Simulation summary

Cu2ZnSnSe3S [#1] | PET-OMAD-S+D3(BJ) (machine-learned potential) | energy of mixing ΔE_mix (reference states: Cu2ZnSnS4 and Cu2ZnSnSe4, both in space group I-4) 1.018 meV atom⁻¹